Simulation summary

- 1T-titanium(IV) selenide: LDA isotropic shear modulus 32.5 GPa, isotropic Young's modulus 80.0 GPa, isotropic Poisson's ratio 0.228, elastic constant C11 127 GPa, elastic constant C12 30.0 GPa, elastic constant C13 21.6 GPa [measured: C11 = 120 GPa (trigonal, single crystal, inelastic neutron scattering), C12 = 42 GPa (trigonal, single crystal, inelastic neutron scattering)]